N diffusion along the coincidence interface of Mo(110) with N-terminated WC-type TaN(0001) (matched at 15:14 surface cells, rotated by 0.4°, TaN strained by 1.4% and -0.7%) was studied in RPBE (remark: the same calculation in r2SCAN missed its lab check; an idealized interface), where its migration barrier of the interstitial N (along [-111]) equals 2.17 eV and its migration barrier of the interstitial N (along [1-12]) equals 2.17 eV.

N diffusion along the Σ5 (001) twist GB in fcc Cu was studied in RPBE (remark: the same calculation in r2SCAN missed its lab check; may depend on the cell's width), where its migration barrier of the interstitial N (along [310]) equals 0.42 eV and its migration barrier of the interstitial N (along [-130]) equals 0.43 eV.